Calculated properties

Within HSE06, a Ga–Ca defect pair (GaZr–CaZr) in monoclinic ZrO2 (remark: the host may rearrange around Ca_Zr–Ga_Zr(0); the host may rearrange around Ca_Zr–Ga_Zr(-1)) is found to have an ε(−1/0) − Ev of 0.73 eV and an Ec − ε(−1/0) of 4.48 eV.